MgRh2Al (P4/mmm); r2SCAN meta-GGA; optical dielectric constant (real part, 633 nm) -3.8; imaginary part of the dielectric constant at a wavelength of 633 nm 16
Sc6PSe3S2 (C2/m); r2SCAN meta-GGA; spectral reflectance R(λ) at 450 nm 14 %; spectral reflectance R(λ) at 550 nm 29 %; spectral reflectance R(λ) at 633 nm 48 %; spectral reflectance R(λ) at 650 nm 51 %